DFT results

Task: estimate the r2SCAN meta-GGA result for AuPt₂Y (space group I4/mmm).
Answer: B0 159 GPa

Task: estimate the r2SCAN meta-GGA result for AlZn₂Cu (space group Pmmn).
Answer: B0 107 GPa

Task: estimate the r2SCAN meta-GGA result for magnesium boron nitride (space group P6₃/mmc).
Answer: B0 108 GPa

Q: What does r²SCAN+U give for RhCrGeO₆ (space group P4₂nm)?
A: The B0 is 247 GPa.

Task: estimate the r2SCAN meta-GGA result for In₂Mg₂LaCa (space group P3̄m1).
Answer: B0 40 GPa

Task: estimate the r²SCAN+rVV10 result for rock-salt EuTe (space group Fm-3m).
Answer: B0 38 GPa
In the lab, it shows a bulk modulus of 40 GPa (298 K).

Task: estimate the r2SCAN meta-GGA result for GaTi₄Sb (space group P4/mcc).
Answer: B0 110 GPa

Task: estimate the r²SCAN+rVV10 result for TiP2S6 (space group R3).
Answer: B0 23 GPa

Q: What does r2SCAN meta-GGA give for V₄SiSe₈ (space group F4̄3m)?
A: The B0 is 57 GPa.

Q: What does r2SCAN meta-GGA give for Al₂IrCo (space group Fm3̄m)?
A: The B0 is 203 GPa.

Q: What does r2SCAN meta-GGA give for GdLa₂O₃ (space group P3̄m1)?
A: The B0 is 135 GPa.

Task: estimate the r²SCAN+U result for titanium(III) oxyfluoride (space group P2/m).
Answer: B0 175 GPa